* Cu2GaBTe4 (I-4), +1% uniaxial strain along [100], other dimensions held: PBEsol energy relative to the unstrained cell 0.709 meV/atom, uniaxial stress, positive in tension 0.947 GPa
* BeZnS₂ (No. 160), (0001) biaxial strain, ε = +1.6%: MS2 energy relative to the unstrained cell 4.307 meV/atom, mean in-plane stress, positive in tension 2.837 GPa